DFT results

| Compound | Symmetry | Case | Theory | Remark | Result |
|---|---|---|---|---|---|
| CdTa₂O₆ | Aea2, #41 | - | r²SCAN | - | calculated energy band gap 4.58 eV |
| RbK₂Cd₃Sb₃ | P6̄m2, #187 | - | HSEsol | - | formation energy from the elements -0.44 eV atom⁻¹ |
| ScPt | Pnma, #62 | - | r²SCAN | - | B0 130 GPa |
| BeCO₃ | P4₂/mbc, #135 | - | r²SCAN | - | electronic dielectric permittivity εel (r2SCAN meta-GGA) 2.38 |
| AgMn₃CrSe₅ | R3m, #160 | - | r²SCAN | - | average volume per atom 20.5 A^3/atom |
| InOF | Pbcm, #57 | - | r²SCAN | - | formation energy from the elements -2.27 eV atom⁻¹ |
| LiSrVO₄ | I4̄, #82 | - | GGA-PBEsol | - | net magnetic moment μ 0.00 μ_B/atom |
| ordered Cs₀.₅K₀.₅CdF₃ | R32, #155 | - | r2SCAN+rVV10 | - | average volume per atom 17.0 A^3/atom |
| Zn₃VSiN₅ | P2₁, #4 | - | r²SCAN | - | formation energy from the elements -0.70 eV atom⁻¹ |
| Zr6Pt16Si7 | Fm-3m | compare: mixture | GGA-PBE | - | PBE-optimized volume 16.05 A^3/atom; formation energy (DFT-PBE) -0.963 eV atom⁻¹ |
| NaSnAs | R3m, #160 | - | r2SCAN+rVV10 | - | net magnetic moment μ 0.00 μ_B/atom |
| RuCdSn₄ | I4/mcm, #140 | - | r²SCAN | - | average volume per atom 22.3 A^3/atom |
| AgPO₃ | R3, #146 | - | GGA-PBE | - | density 2.60 g/cm^3; formation energy with respect to competing phases 22 meV per atom; crystal binding energy relative to isolated atoms 4.58 eV atom⁻¹ |
| CsLuO₂ | P3̄m1, #164 | - | r2SCAN+rVV10 | - | average volume per atom 17.5 A^3/atom |
| RbBr₃ | Pnma, #62 | - | r2SCAN+rVV10 | - | average volume per atom 34.0 A^3/atom |
| KRaCl3 | Cmcm | - | r2SCAN+rVV10 | - | formation energy from the elements -2.65 eV atom⁻¹ |
| AcPtSb | P63/mmc | - | r2SCAN+rVV10 | - | B0 94 GPa |
| CuBC4N4 | P-43m | - | GGA-PBE | - | average volume per atom 16.0 A^3/atom |
| Ga(OH)F₂ | C2/c, #15 | - | HSE | - | calculated energy band gap 5.91 eV |
| Ba₂CePtO₆ | Fm3̄m, #225 | - | GGA-PBE | - | net magnetic moment μ 0.00 μ_B/atom |
| FeCrO₄ | I4̄, #82 | - | r²SCAN | - | net magnetic moment μ 0.67 μ_B/atom |
| CrBO₃ | C2/c, #15 | - | GGA-PBE | - | formation energy from the elements -2.12 eV atom⁻¹ |
| Na2UF6 | Immm | - | r2SCAN+U | - | calculated lowest direct bandgap 2.08 eV |
| CuTh₂Te₆ | Pm, #6 | - | r2SCAN+rVV10 | - | average volume per atom 31.2 A^3/atom |
| ErPd₂Pb | Fm3̄m, #225 | - | r²SCAN | 4f moments left out | net magnetic moment μ 0.00 μ_B/atom |
| LuTeF | Pnma, #62 | start: r²SCAN | GW (G₀W₀@r2SCAN) | - | calculated energy band gap 3.21 eV |
| VRh3Ge2 | Pmn21 | - | r²SCAN | - | largest local moment 1.92 μ_B; saturation magnetisation μ_0M_s 0.00 T; absolute value of the spin polarization at EF 0.0 %; magnetic energy difference ΔE = E_other − EFM (lowest-energy other order) -63 meV per magnetic atom |
| Cs₂CrPS₅ | P2₁/m, #11 | - | r2SCAN+rVV10 | - | net magnetic moment μ 0.00 μ_B/atom |
| FeCrO₄Br | Imm2, #44 | - | r2SCAN+U+rVV10 | - | net magnetic moment μ 0.00 μ_B/atom |
| KSnF₃ | Pnma, #62 | ISPIN = 1 | r²SCAN | - | formation energy from the elements -2.55 eV atom⁻¹ |
| Zn2Si2AsP3 | C2 | - | an optimally tuned hybrid with spin-orbit coupling | - | calculated energy band gap 1.96 eV |
| Pb₄SnTeS₄ | R3m, #160 | - | r2SCAN+rVV10 | - | net magnetic moment μ 0.00 μ_B/atom |